Computed values

Calculations on Ce substituting for W in W in Im-3m (1 in 32) with r2SCAN yield an electronic density of states near the Fermi level (within about 0.4 eV) of 0.452 states/eV per atom. With r2SCAN+rVV10, we obtain for a substitutional Bi impurity at the Cd site (BiCd) (site 1 of 2) in SnCd$_4$Se$_5$ in C2/m, monoclinic (1 in 12) an electronic density of states near the Fermi level (within about 0.4 eV) of 0.091 states/eV per atom. Calculations on InScSe$_2$(11$\bar{2}$0) in R$\bar{3}$m, rhombohedral (9.6 Å film) with MS2 yield an ionization potential of 4.12 eV. Calculations on a substitutional Se impurity at the S site (SeS) in a sheet of ZnYPS (1 in 8) with HISS yield a theoretical largest spacing between adjacent energy levels near the Fermi level of 2.164 eV and a theoretical ε(lowest unoccupied) − ε(highest occupied) of 2.164 eV. Calculations on Ti substituting for Bi in GeBi2Se4 in R-3m (1 in 8) with HSE06 (remark: doubtful) yield a theoretical largest spacing between adjacent energy levels near the Fermi level of 0.676 eV. Calculations on InAg$_3$Au(11$\bar{2}$0) in R3m, rhombohedral (10.4 Å film) with r2SCAN+SOC yield an electronic density of states near the Fermi level (within about 0.2 eV) of 0.355 states/eV per atom. Calculations on a neutral Cu-on-U antisite (CuU) in Cu$_2$USi$_2$ in P4/nmm, tetragonal (30-atom cell) with PBEsol yield a mean outward relaxation of the nearest neighbours around the defect of 0.003 Å and a max. displacement of host atoms of 0.112 Å. Calculations on GaRh$_6$Sc$_5$ in Immm, orthorhombic with HSE06 (remark: doubtful: it includes the strain energy of another functional's geometry) yield a formation enthalpy of -1.24 eV per atom.